First-principles data

## interstitial H near the interface of SiO2 on the polar faces of 4H-SiC, 4.7 Å into the 4H-SiC from interface 2, the C face, (000-1), of 4H-SiC against SiO2, bonded to 1 C + 1 Si at charge +1, bonded to 3 Si at charge -1
TASK results
remark: one site in one model; shallow levels aren't counted
stable charge with the Fermi level at the VBM of 4H-SiC: 1 e
stable charge with the Fermi level at the CBM of 4H-SiC: -1 e